First-principles data

YPt4CuAl2 [R-3m, rhombohedral]; r²SCAN; reflectance at a wavelength of 450 nm 53 %; reflectance at a wavelength of 550 nm 65 %; reflectance at a wavelength of 633 nm 66 %; reflectance at a wavelength of 650 nm 67 %
Mg2Pd8Si [Immm, orthorhombic]; r²SCAN; reflectance at a wavelength of 450 nm 55 %; reflectance at a wavelength of 550 nm 61 %; reflectance at a wavelength of 633 nm 62 %; reflectance at a wavelength of 650 nm 62 %
Pr2WC2 [P42/mnm, tetragonal]; r²SCAN; reflectance at a wavelength of 450 nm 42 %; reflectance at a wavelength of 550 nm 45 %; reflectance at a wavelength of 633 nm 48 %; reflectance at a wavelength of 650 nm 49 %
Ag3F2 [I4/mmm, tetragonal]; r²SCAN; reflectance at a wavelength of 450 nm 19 %; reflectance at a wavelength of 550 nm 14 %; reflectance at a wavelength of 633 nm 11 %; reflectance at a wavelength of 650 nm 18 %
Co5Ga4Ge [P4/mmm]; r²SCAN; reflectance at a wavelength of 450 nm 44 %; reflectance at a wavelength of 550 nm 47 %; reflectance at a wavelength of 633 nm 48 %; reflectance at a wavelength of 650 nm 49 %
CeMnSi2 [Cmcm, orthorhombic]; r²SCAN; reflectance at a wavelength of 450 nm 49 %; reflectance at a wavelength of 550 nm 49 %; reflectance at a wavelength of 633 nm 48 %; reflectance at a wavelength of 650 nm 48 %
ScHf2Pt3 [Pmmn, orthorhombic]; r²SCAN; reflectance at a wavelength of 450 nm 30 %; reflectance at a wavelength of 550 nm 45 %; reflectance at a wavelength of 633 nm 51 %; reflectance at a wavelength of 650 nm 51 %
Hf2TaNbC4 [P2/m, monoclinic]; r²SCAN; reflectance at a wavelength of 450 nm 34 %; reflectance at a wavelength of 550 nm 26 %; reflectance at a wavelength of 633 nm 29 %; reflectance at a wavelength of 650 nm 31 %
Ca2Au2In [Immm, orthorhombic]; r²SCAN; reflectance at a wavelength of 450 nm 62 %; reflectance at a wavelength of 550 nm 71 %; reflectance at a wavelength of 633 nm 74 %; reflectance at a wavelength of 650 nm 74 %
HfTi3C2As2 [P3m1, trigonal]; r²SCAN; reflectance at a wavelength of 450 nm 45 %; reflectance at a wavelength of 550 nm 45 %; reflectance at a wavelength of 633 nm 46 %; reflectance at a wavelength of 650 nm 46 %
SrAg2 [Imma]; r²SCAN; reflectance at a wavelength of 450 nm 66 %; reflectance at a wavelength of 550 nm 66 %; reflectance at a wavelength of 633 nm 63 %; reflectance at a wavelength of 650 nm 63 %
Hf2Pd3Cu2 [C2/m, monoclinic]; r²SCAN; reflectance at a wavelength of 450 nm 47 %; reflectance at a wavelength of 550 nm 48 %; reflectance at a wavelength of 633 nm 52 %; reflectance at a wavelength of 650 nm 52 %